With harmonic transition-state theory on r²SCAN+rVV10//rev-vdW-DF2, we obtain for the ring-to-chain isomerization of adsorbed C6 on Si-terminated TaSi2(10-12) (chain-C6: a chain of bare carbon atoms, ring-C6: a ring of bare carbon atoms) (remark: the same calculation in rev-vdW-DF2 missed its lab check on barriers; the surface itself rearranges) a log10 of the forward rate constant in s⁻¹ at 200 °C of 7.3, a log10 of the forward rate constant in s⁻¹ at 300 °C of 8.4, a log10 of the forward rate constant in s⁻¹ at 400 °C of 9.2 and a log10 of the reverse rate coefficient in s⁻¹ at 300 °C of -0.8.
Calculations on the reaction Co(tmeda)Cl* → CoCl* + tmeda* on Al/Co-terminated CoAl(110) (tmeda: tetramethylethylenediamine) with harmonic transition-state theory on RPBE//rev-vdW-DF2 (remark: only an estimate, as no saddle converged) yield a log10 of the forward rate constant in s⁻¹ at 200 °C of 7.7, a log10 of the forward rate constant in s⁻¹ at 300 °C of 8.6 and a log10 of the forward rate constant in s⁻¹ at 400 °C of 9.2.
Calculations on the splitting of adsorbed CHNH2 into adsorbed CNH2 and one hydrogen adatom on the silicon-terminated (10-11) plane of hexagonal MoSi2 with harmonic transition-state theory on rev-vdW-DF2 (remark: this method missed its lab check on barriers) yield a log10 of the forward rate constant in s⁻¹ at 200 °C of 7.8, a log10 of the forward rate constant in s⁻¹ at 300 °C of 8.9, a log10 of the forward rate constant in s⁻¹ at 400 °C of 9.7 and a log10 k_b (s⁻¹ per site, unit coverages) at 300 °C of 7.6.
With harmonic transition-state theory on rev-vdW-DF2, we obtain for dissociation of cyclo[CH(SiH2)CHCHCHCH]* into cyclo[CH(SiH)CHCHCHCH]* and H* on Si-terminated C54-TiSi2(111) (remark: this method missed its lab check on barriers) a log10 of the forward rate constant in s⁻¹ at 200 °C of 10.5, a log10 of the forward rate constant in s⁻¹ at 300 °C of 10.9, a log10 of the forward rate constant in s⁻¹ at 400 °C of 11.3 and a log10 k_b (s⁻¹ per site, unit coverages) at 300 °C of 7.8.
Calculations on the reaction Ru(CH2CHCH2)* + O* → Ru* + CH2CHCH2O* on Ru(0001) with harmonic transition-state theory on r²SCAN+rVV10//rev-vdW-DF2 (remark: the same calculation in rev-vdW-DF2 missed its lab check on barriers; the saddle is only one stage's, and another may be higher; DFT didn't follow the whole path) yield a log10 of the forward rate coefficient in s⁻¹ per surface site at 200 °C, for unit coverages of the reactants of -11.6, a log10 of the forward rate coefficient in s⁻¹ per surface site at 300 °C, for unit coverages of the reactants of -7.4, a log10 of the forward rate coefficient in s⁻¹ per surface site at 400 °C, for unit coverages of the reactants of -4.5 and a log10 k_b (s⁻¹ per site, unit coverages) at 300 °C of 2.0.
Calculations on the reaction Ir(MeCp)(chd)* → Ir(chd)* + (MeCp)* on Ir(111) (chd: 1,3-cyclohexadiene) with harmonic transition-state theory on RPBE//rev-vdW-DF2 (remark: the path may rise further; only an estimate, as no saddle converged; the reactant is unbound in this method, so this means little) yield a log10 of the forward rate constant in s⁻¹ at 200 °C of 2.3, a log10 of the forward rate constant in s⁻¹ at 300 °C of 4.0 and a log10 of the forward rate constant in s⁻¹ at 400 °C of 5.2.
Calculations on the reaction SiCl2* → SiCl* + Cl* on W(110) with harmonic transition-state theory on optB88-vdW//rev-vdW-DF2 (remark: the same calculation in rev-vdW-DF2 missed its lab check on barriers; further bonds break past the saddle) yield a log10 of the forward rate constant in s⁻¹ at 200 °C of 12.4, a log10 of the forward rate constant in s⁻¹ at 300 °C of 12.5, a log10 of the forward rate constant in s⁻¹ at 400 °C of 12.5, a log10 k_b (s⁻¹ per site, unit coverages) at 300 °C of 1.5 and a log10 of the reactive sticking probability at 300 °C of 0.0.
Calculations on the reaction Mo(N(CH3)2)* + H* → Mo* + HN(CH3)2* on Mo(110) with harmonic transition-state theory on r²SCAN+rVV10//rev-vdW-DF2 (remark: the same calculation in rev-vdW-DF2 missed its lab check on barriers; the saddle is only one stage's, and another may be higher; DFT didn't follow the whole path) yield a log10 of the forward rate coefficient in s⁻¹ per surface site at 200 °C, for unit coverages of the reactants of -0.4, a log10 of the forward rate coefficient in s⁻¹ per surface site at 300 °C, for unit coverages of the reactants of 2.1, a log10 of the forward rate coefficient in s⁻¹ per surface site at 400 °C, for unit coverages of the reactants of 3.8 and a log10 k_b (s⁻¹ per site, unit coverages) at 300 °C of 8.8.
With harmonic transition-state theory on RPBE//rev-vdW-DF2, we obtain for the reaction TaI* + H* → Ta* + HI* on Al-terminated Al3Ta(110) (remark: a lower minimum lies just before the saddle) a log10 of the forward rate coefficient in s⁻¹ per surface site at 200 °C, for unit coverages of the reactants of -7.1, a log10 of the forward rate coefficient in s⁻¹ per surface site at 300 °C, for unit coverages of the reactants of -3.4 and a log10 of the forward rate coefficient in s⁻¹ per surface site at 400 °C, for unit coverages of the reactants of -0.8.
With harmonic transition-state theory on optB88-vdW//rev-vdW-DF2, we obtain for the reaction Al(Me-amd)Cl* → AlCl* + Me-amd* on Al-terminated RuAl(100) (Me-amd: N,N'-dimethylacetamidinate) (remark: the same calculation in rev-vdW-DF2 missed its lab check on barriers) a log10 of the forward rate constant in s⁻¹ at 200 °C of 8.0, a log10 of the forward rate constant in s⁻¹ at 300 °C of 9.1, a log10 of the forward rate constant in s⁻¹ at 400 °C of 9.9 and a log10 k_b (s⁻¹ per site, unit coverages) at 300 °C of 9.7.
With harmonic transition-state theory on rev-vdW-DF2, we obtain for Ta(NH)F* → Ta(HF)N* on the N-terminated ε-TaN(10-11) surface (remark: this method missed its lab check on barriers; no saddle, and the path may rise further) a log10 of the forward rate constant in s⁻¹ at 200 °C of -18.6, a log10 of the forward rate constant in s⁻¹ at 300 °C of -12.9 and a log10 of the forward rate constant in s⁻¹ at 400 °C of -8.9.
With harmonic transition-state theory on rev-vdW-DF2, we obtain for Rh(CH2CHCH2)(ads) → Rh(CH2CHCH)(ads) + H(ads) on RhAl(110) with mixed Al/Rh termination (remark: this method missed its lab check on barriers) a log10 of the forward rate constant in s⁻¹ at 200 °C of 6.4, a log10 of the forward rate constant in s⁻¹ at 300 °C of 7.5, a log10 of the forward rate constant in s⁻¹ at 400 °C of 8.2 and a log10 k_b (s⁻¹ per site, unit coverages) at 300 °C of 7.8.
With harmonic transition-state theory on rev-vdW-DF2, we obtain for the reaction Al(hfac)(CH3)* → Al(CH3)* + hfac* on Cu(111) (hfac: hexafluoroacetylacetonate) (remark: this method missed its lab check on barriers) a log10 of the forward rate constant in s⁻¹ at 200 °C of -3.4, a log10 of the forward rate constant in s⁻¹ at 300 °C of -0.5, a log10 of the forward rate constant in s⁻¹ at 400 °C of 1.6 and a log10 k_b (s⁻¹ per site, unit coverages) at 300 °C of 12.6.
Calculations on Rh(CH2CHCH2)3* dissociation to Rh(CH2CHCH2)2(CH2CHCH)* + H* at the (111) surface of rhodium with harmonic transition-state theory on rev-vdW-DF2 (remark: this method missed its lab check on barriers; it probably has a faster way to split) yield a log10 of the forward rate constant in s⁻¹ at 200 °C of 8.5, a log10 of the forward rate constant in s⁻¹ at 300 °C of 9.3, a log10 of the forward rate constant in s⁻¹ at 400 °C of 9.8, a log10 k_b (s⁻¹ per site, unit coverages) at 300 °C of -11.9 and a log10 of the reactive sticking probability at 300 °C of 0.0.
With harmonic transition-state theory on r²SCAN+rVV10//rev-vdW-DF2, we obtain for the reaction CH3NH2* → CH2NH2* + H* on Al/Ir-terminated IrAl(110) (remark: the same calculation in rev-vdW-DF2 missed its lab check on barriers) a log10 of the forward rate constant in s⁻¹ at 200 °C of 4.6, a log10 of the forward rate constant in s⁻¹ at 300 °C of 5.9, a log10 of the forward rate constant in s⁻¹ at 400 °C of 6.9, a log10 k_b (s⁻¹ per site, unit coverages) at 300 °C of 3.1 and a log10 of the reactive sticking probability at 300 °C of -0.4.
Calculations on the surface reaction CH2NC(CH3)NC(ads) + O(ads) → CHNC(CH3)NC(ads) + OH(ads) on Ni(111) with harmonic transition-state theory on r²SCAN+rVV10//rev-vdW-DF2 (remark: the same calculation in rev-vdW-DF2 missed its lab check on barriers) yield a log10 of the forward rate coefficient in s⁻¹ per surface site at 200 °C, for unit coverages of the reactants of 3.8, a log10 of the forward rate coefficient in s⁻¹ per surface site at 300 °C, for unit coverages of the reactants of 5.4, a log10 of the forward rate coefficient in s⁻¹ per surface site at 400 °C, for unit coverages of the reactants of 6.6 and a log10 k_b (s⁻¹ per site, unit coverages) at 300 °C of 3.3.
Calculations on SiClOCH3(ads) → SiOCH3(ads) + Cl(ads) on Si-terminated NbSi2(10-12) with harmonic transition-state theory on rev-vdW-DF2 (remark: this method missed its lab check on barriers) yield a log10 of the forward rate constant in s⁻¹ at 200 °C of 8.4, a log10 of the forward rate constant in s⁻¹ at 300 °C of 9.3, a log10 of the forward rate constant in s⁻¹ at 400 °C of 9.9 and a log10 k_b (s⁻¹ per site, unit coverages) at 300 °C of 3.4.
With harmonic transition-state theory on r²SCAN+rVV10//rev-vdW-DF2, we obtain for the reaction Al(N(CH3)2)I2* → Al(N(CH3)2)I* + I* on Al-terminated θ-CuAl2(001) (remark: the same calculation in rev-vdW-DF2 missed its lab check on barriers) a log10 of the forward rate constant in s⁻¹ at 200 °C of 10.2, a log10 of the forward rate constant in s⁻¹ at 300 °C of 10.6, a log10 of the forward rate constant in s⁻¹ at 400 °C of 10.9, a log10 k_b (s⁻¹ per site, unit coverages) at 300 °C of 8.6 and a log10 of the reactive sticking probability at 300 °C of 0.0.
Calculations on the reaction Zr(CH2)* → Zr* + CH2* on Si-terminated ZrSi2(021) (axes c < a < b) with harmonic transition-state theory on RPBE//rev-vdW-DF2 yield a log10 of the forward rate constant in s⁻¹ at 200 °C of 5.3, a log10 of the forward rate constant in s⁻¹ at 300 °C of 6.6, a log10 of the forward rate constant in s⁻¹ at 400 °C of 7.6 and a log10 k_b (s⁻¹ per site, unit coverages) at 300 °C of 5.1.
With harmonic transition-state theory on r²SCAN+rVV10//rev-vdW-DF2, we obtain for CNH(ads) → CN(ads) + H(ads) on TiN(100) with mixed N/Ti termination (remark: the same calculation in rev-vdW-DF2 missed its lab check on barriers) a log10 of the forward rate constant in s⁻¹ at 200 °C of 8.7, a log10 of the forward rate constant in s⁻¹ at 300 °C of 9.8, a log10 of the forward rate constant in s⁻¹ at 400 °C of 10.7 and a log10 k_b (s⁻¹ per site, unit coverages) at 300 °C of 3.3.
Calculations on the reaction H2O* + Cl* → HCl* + OH* on Ni/Si-terminated NiSi(111) with harmonic transition-state theory on r²SCAN+rVV10//rev-vdW-DF2 (remark: the same calculation in rev-vdW-DF2 missed its lab check on barriers) yield a log10 of the forward rate coefficient in s⁻¹ per surface site at 200 °C, for unit coverages of the reactants of 7.3, a log10 of the forward rate coefficient in s⁻¹ per surface site at 300 °C, for unit coverages of the reactants of 8.1, a log10 of the forward rate coefficient in s⁻¹ per surface site at 400 °C, for unit coverages of the reactants of 8.7 and a log10 k_b (s⁻¹ per site, unit coverages) at 300 °C of 11.6.
With harmonic transition-state theory on optB88-vdW//rev-vdW-DF2, we obtain for scission of chemisorbed CH3CH into adsorbed CH3 and adsorbed CH on CsCl-type RuSi(110) with Ru/Si termination (remark: the same calculation in rev-vdW-DF2 missed its lab check on barriers) a log10 of the forward rate constant in s⁻¹ at 200 °C of 1.1, a log10 of the forward rate constant in s⁻¹ at 300 °C of 3.2, a log10 of the forward rate constant in s⁻¹ at 400 °C of 4.7 and a log10 k_b (s⁻¹ per site, unit coverages) at 300 °C of 4.5.
Calculations on the elementary step cyclo[C(CHCH2)CHCHCHCH]* + O* -> cyclo[C(CHCH)CHCHCHCH]* + OH* on the Co(0001) surface with harmonic transition-state theory on r²SCAN+rVV10//rev-vdW-DF2 (remark: the same calculation in rev-vdW-DF2 missed its lab check on barriers) yield a log10 of the forward rate coefficient in s⁻¹ per surface site at 200 °C, for unit coverages of the reactants of 5.3, a log10 of the forward rate coefficient in s⁻¹ per surface site at 300 °C, for unit coverages of the reactants of 6.7, a log10 of the forward rate coefficient in s⁻¹ per surface site at 400 °C, for unit coverages of the reactants of 7.7 and a log10 k_b (s⁻¹ per site, unit coverages) at 300 °C of 6.4.
Calculations on the reaction Al(C2H5)Cl* → AlCl* + C2H5* on Al-terminated γ-TiAl(110) with harmonic transition-state theory on RPBE//rev-vdW-DF2 yield a log10 of the forward rate constant in s⁻¹ at 200 °C of 7.6, a log10 of the forward rate constant in s⁻¹ at 300 °C of 8.4, a log10 of the forward rate constant in s⁻¹ at 400 °C of 8.9 and a log10 k_b (s⁻¹ per site, unit coverages) at 300 °C of 10.4.